First-principles data

[LDA] manganese ruthenium arsenide (MnRu2As) (Fm-3m, cubic) (remark: doubtful: it includes the strain energy of another functional's geometry): formation energy from the elements = 0.01 eV/atom